According to vdW-DF3-opt1, the (10-10) facet of CuMgCa (space group P-62m) (19.5 Å film) has a vacuum work function of 2.99 eV.